PET-OMAD-S (machine-learned potential) run on LiCu2AgCl4 in I-4 finished: bulk modulus = 41 GPa
DFT (PBEsol) run on NiPdAuZn3 in I4/mmm finished: bulk modulus = 161 GPa